Computed values

Formula & Space group & Theory & Result \\
\hline
La3CuAu2In3 & P-62m, #189 & r²SCAN & cell volume per atom 24.9 A^3/atom \\
Rh2CrGa & I4/mmm, #139 & r²SCAN & reflectance at 450 nm 53 %; reflectance at 550 nm 60 %; reflectance at 633 nm 62 %; reflectance at 650 nm 62 % \\
Pt4Sn12Bi & Im-3, #204 & r²SCAN & interband imaginary permittivity ε″ at 0.5 eV 141; interband imaginary permittivity ε″ at 0.75 eV 104; interband imaginary permittivity ε″ at 1 eV 67; interband imaginary permittivity ε″ at 1.25 eV 42; interband imaginary permittivity ε″ at 1.5 eV 26; interband imaginary permittivity ε″ at 2 eV 19 \\
ScHfRu2 & P4/mmm & r²SCAN & average Bader charge of Sc 1.51 e; average Bader charge of Hf 1.53 e; average Bader charge of Ru -1.52 e \\
GaPaI6 & C2/m & r²SCAN+rVV10 & energy above the convex hull 29 meV/atom; E_coh per atom 3.19 eV atom⁻¹; mass density 5.15 g/cm^3; formation energy with SOC -0.864 eV atom⁻¹ \\
Li2PbSiS4 & I-42m, #121 & r²SCAN & mh* (ab plane) 0.52 m0; hole effective mass along c 0.84 m0 \\
TaFe4Ni & F-43m & r²SCAN & d ln M/d ln V 1.07; bulk modulus 183 GPa \\
YPt7Bi2P2 & I4/mmm & r²SCAN & small-sphere absorption in water over the 400–700 nm range 12 μm²/μm³; small-sphere absorption in water over the 700–1350 nm range 4.2 μm²/μm³ \\